hydroxylated monoclinic HfO2(-111), with 2.3 terminal OH and 2.3 bridging OH per nm², C atom (in C6H14O3V; bonded to 3 H and C; one of 4 alike) of the adsorbed product of the step O-H* + VO(OiPr)3 → O-VO(OiPr)2* + iPrOH, coverage 0.76 per nm² | r²SCAN ΔSCF on r²SCAN+rVV10 geometries (remark: its lab check passed, but had no case like this; the product may have lower forms) | C 1s core-level binding energy (CLBE, from the surface's pre-adsorption vacuum level, aligned to one measured peak): 289.63 eV
α-cristobalite SiO2 (101) with a trimethylsiloxy grafting density of 2.4 nm⁻² and a surface OH density of 2.4 nm⁻², C atom (in a molecule with no bond to the surface; bonded to 3 H and N; one of 2 alike) of intact adsorbed 1,3-dimethylimidazol-2-ylidene, adsorbed at a surface density of 0.61 × 10¹⁴ per cm² | r²SCAN ΔSCF on r²SCAN+rVV10 geometries (remark: its lab check passed, but had no case like this; one of several forms of this termination) | C 1s core-level binding energy (CLBE, from the surface's pre-adsorption vacuum level, aligned to one measured peak): 291.19 eV